Computed values

Al₃GaAs₄ [R3m, no. 160] was studied in r2SCAN, where its shear modulus equals 46 GPa and its Young's modulus E equals 114 GPa.
Within optB86b-vdW, tantalum triselenide [P2₁/m, no. 11] is found to have a mass per unit volume of 7.99 g cm⁻³, an energy above the convex hull of competing phases of 18 meV atom⁻¹ and a N(E_F) of 0.22 per eV per atom.
Y2O2S [P63/mmc] was studied in HSE06, where its calculated E_g equals 4.0 eV. In experiments on Y2O2S (P-3m1), the band gap is 4.7 eV.
B1 calcium telluride was studied in r2SCANh, where its ε_s equals 11.
The (321) surface of HgTe₃ [Im-3m, no. 229] was studied in r2SCAN+rVV10, where its γ_surf equals 0.4 J m-2.
CoScB₂ [Cmcm, no. 63] was studied in PBEsol, where its B_0 equals 219 GPa.
Within PBEsol, the (113) surface of HfZn2Al [P4/mmm] is found to have a WF of 4.0 eV.
Within HSEsol, Cu₂B₂Se₃S [Pmn2₁, no. 31] is found to have a calculated E_g of 1.6 eV.